Calculated properties

Calculations on the reaction 1/2 F2(g) → F(surface) on bare Mo(100) following fluorine adsorption, 15.2 × 10¹⁴ cm⁻² F added (0.79 nm² cell) with rev-vdW-DF2//r2SCAN+rVV10 (remark: r2SCAN+rVV10 missed its lab check; r2SCAN+rVV10's magnetism here may be an artefact) yield an average reaction energy from zero to this coverage of -3.96 eV and an incremental reaction energy, averaged from 10.1 per nm² up to this coverage of -3.32 eV.
With PBEsol ΔSCF on r2SCAN+rVV10 geometries, we obtain for a surface F atom (bonded to Hf of the adsorbate; 0.2 Å below the adsorbate-free surface's top heavy atom) beside reacted HfCl4 (split into Cl3FHf (with F from the slab, on F) and Cl (on Si)) on F-terminated Si(100)-(2×1) (one F per dimer atom) (coverage 0.85 per nm²) (remark: its lab check passed, but had no case like this; other products may be lower) a F 1s BE (vs. E_vac of the adsorbate-free surface, one-point calibration to experiment) of 690.68 eV.
Calculations on gaseous Ir(EtCp)(CO) (name: carbonyl(ethylcyclopentadienyl)iridium) with binary-encounter-Bethe (BEB) theory on Hartree-Fock orbitals with an ωB97M-V threshold (remark: not checked against measurements; Hartree-Fock's electronic state may differ from DFT's; a ground state's spin is unsure) yield a total ionisation cross section σ_ion for 8 eV electrons of 0.209 Å², a total ionisation cross section σ_ion for 10 eV electrons of 0.852 Å², a total ionisation cross section σ_ion for 12 eV electrons of 1.90 Å², a total ionisation cross section σ_ion for 15 eV electrons of 3.99 Å², a total ionisation cross section σ_ion for 20 eV electrons of 8.58 Å² and a total ionisation cross section σ_ion for 30 eV electrons of 15.9 Å².
Calculations on an In atom (bonded to 5 O; 2.57 Å from the defect) at interstitial H (charge +1; as a hydroxyl; nearest metals Ga at 2.4 Å, In at 2.6 Å, Zn at 3.2 Å, Zn at 3.4 Å and Ga at 3.8 Å) in underdense amorphous InGaZnO₄ of density 5.24 g/cm³ with r²SCAN (remark: not checked against measurements; a learned potential made the glass; the structure isn't a minimum in HSE06; without the cell's charged background, about 0.2 eV higher per unit of positive charge; with the core hole its sign may differ) yield an initial-state ΔBE(In 1s) vs. the In mean in the defect-free film of 0.28 eV and an In 1s binding energy shift without final-state effects, relative to the same atom in the absence of the defect of 0.30 eV.
Calculations on SiN* on Al-terminated θ-CuAl₂(001) with RPBE//rev-vdW-DF2 (remark: the same calculation in rev-vdW-DF2 missed its lab check) yield a ΔE_form with NH₃, SiH₄ and H₂ gases as the energy reference of 0.36 eV.
Calculations on the surface reaction Mo(NH)I₂(ads) → Mo(HI)NI(ads) on Mo/N-terminated β-Mo₂N(001) with rev-vdW-DF2 (remark: this method missed its lab check; the program warned about an electronic state; only an estimate, as no saddle converged; a reactant or product has no intact minimum) yield an ETS − EIS, with the adsorbed reactant as initial state of 2.47 eV.
With PBEsol on HSE06 geometries, we obtain for a Vac_O-Cl_O pair in monoclinic ZrO₂ (No. 14) (charge -2, spin 1/2, on the O site with 4 Zr at a mean 2.21 Å and the O site with 3 Zr at a mean 2.09 Å, about C1 symmetry, nucleus: Zr with 6 O at 2.08 to 2.28 Å, 3.28 Å from the atom with the most spin) (remark: hardly checked against measurements for such a metal; the orbital term is left out, and may be large; the isotropic part lacks core polarization) an axial hyperfine parameter b of ⁹¹Zr (defined by A∥ = a + 2b) of 3.76 MHz.
Calculations on Pt on Si's site in alpha-quartz SiO2 (P3221) (charge +1, spin 1/2, about C2 symmetry) with HSE06 (remark: the ground state is unsure) yield a N↑ − N↓ summed over all O atoms of 0.58 electrons, a N↑ − N↓ summed over all Pt atoms of 0.42 electrons and a N↑ − N↓ summed over all Si atoms of 0.00 electrons.